DFT results

A neutral Cs vacancy (V_Cs) in cubic Cs2LuAgBr6 (Fm-3m) (30-atom cell, from the pure elements) was studied in SevenNet-l3i5 (machine-learned potential), where its formation energy E_f equals 3.15 eV.
Within r2SCAN+D3(BJ)-ATM, an Y-on-Hf substitution (Y_Hf) in tetragonal HfGeO4 (P4/nbm) (1 in 8) (remark: doubtful: it includes the strain energy of another functional's geometry) is found to have a substitutional energy of 2.22 eV.
Within LDA, the (11-20) trigonal CaAg2Se2 surface (P-3m1) (6.4 Å film) (remark: doubtful: it includes the strain energy of another functional's geometry) is found to have a surface energy per unit area of 0.68 J/m².
The neutral Li interstitial (Li_i) in rhombohedral SrLa2RuO6 (R-3) (30-atom cell) was studied in r2SCAN+D3(BJ), where its computed HOMO-LUMO gap equals 0.322 eV.
Within PBEsol, FePt3Ga (C2/c) is found to have a near-Fermi-level density of states (DOS, window half-width ≈ 0.2 eV) of 0.553 states/eV per atom, a spin polarisation of the electronic states near the Fermi level of -25.19 % and a maximum spin magnetic moment on a single atom of 3.047 Bohr magnetons.
Within r2SCAN, the (001) tetragonal CoPt2 surface (I41/amd) (22.9 Å film) is found to have a spin polarisation of the electronic states near the Fermi level of -37.71 % and a maximum spin magnetic moment on a single atom of 2.304 Bohr magnetons.
A 2D sheet of trigonal Sn2PtSe6 (P-31m) (2 layers) was studied in r2SCAN+rVV10, where its cleavage energy equals 0.29 J/m².
the (10-10) hexagonal LuIrSn surface (P-62m) (19.3 Å film) was studied in optB88-vdW, where its work function φ equals 3.92 eV.
the (010) orthorhombic MoCoNi2Si5 surface (Imm2) (3.8 Å film) was studied in r2SCAN, where its average distance from each atom to its closest neighbor equals 2.257 Å, its vertical distance between the film's topmost and bottommost nuclei equals 2.693 Å and its min. internuclear distance equals 2.191 Å.
rhombohedral IrNiSi4 (R-3m) was studied in SevenNet-l3i5 (machine-learned potential), where its ΔHf equals -0.43 eV/atom.
Within WC, the (001) monoclinic Ag2SO3 surface (P21/c) (14.1 Å film) is found to have an electron affinity of 3.43 eV.
Within HSE06, the (100) tetragonal CrSnO4 surface (I-4m2) (3.8 Å film) is found to have an electron affinity of 5.51 eV.
Within HISS+SOC, monoclinic ordered In0.2Ga0.6Al0.2Sb (Cm) is found to have a computed band gap of 0.91 eV.
orthorhombic V3C (Pmmn) was studied in LDA, where its near-Fermi-level density of states (DOS, window half-width ≈ 0.2 eV) equals 0.622 states/eV per atom.
Within PBEsol, the (110) orthorhombic RbKAuAs surface (Ama2) (7.3 Å film) is found to have a surface energy per unit area of 0.47 J/m².
The (010) surface of Ir5Pt (Cmmm) (11.6 Å film) was studied in MS-B86bl (remark: doubtful: it includes the strain energy of another functional's geometry), where its surface energy per unit area equals 3.44 J/m².
A (10-10) slab of Ni6Zn2Ge (about 12 Å thick (on the ordered crystal's own axes)) was studied in HSE06, where its near-Fermi-level density of states (DOS, window half-width ≈ 0.2 eV) equals 0.484 states/eV per atom.
Within HSE06, a (110) slab of Ti4MnIr (about 8 Å thick, with Cu for the outermost Ir) is found to have a computed band gap of 0.00 eV.
Within r2SCAN+D3(BJ)-ATM, a neutral Ti vacancy (V_Ti) (site 3 of 3) in orthorhombic Ti5In6 (Immm) (33-atom cell) is found to have a near-Fermi-level density of states (DOS, window half-width ≈ 0.4 eV) of 0.781 states/eV per atom.
Within r2SCAN, tetragonal Fe7Ni (I4/mmm) is found to have a near-Fermi-level density of states (DOS, window half-width ≈ 0.4 eV) of 0.530 states/eV per atom, a spin polarisation of the electronic states near the Fermi level of -51.58 % and a maximum spin magnetic moment on a single atom of 2.907 Bohr magnetons.
Within r2SCAN, the (11-20) rhombohedral ordered Mg0.5Cd0.5Se0.5Te0.5 surface (R3m) (6.6 Å film) is found to have an electron affinity of 3.37 eV.
the (11-20) trigonal ordered Cs0.5Rb0.5CdP surface (P-3m1) (6.6 Å film) was studied in PBEsol, where its IP equals 3.70 eV.
Within PBEsol, the (10-10) hexagonal Ti3Ni3GeSi2 surface (P-62m) (21.0 Å film) is found to have a near-Fermi-level density of states (DOS, window half-width ≈ 0.2 eV) of 0.710 states/eV per atom.
VIr8 (I4/mmm) was studied in r2SCAN, where its volume per atom equals 14.0 Å3/atom.